Calculated properties

According to DFT-r2SCAN, orthorhombic ZrSrBaS₂Te₂ in Cmcm (remark: doubtful: the cell and its end members may not have kept one structure) has an excess enthalpy over a mechanical mixture of I4/mmm Ba₂ZrS₂Te₂ and I4/mmm Sr₂ZrS₂Te₂ of 4.105 meV/atom.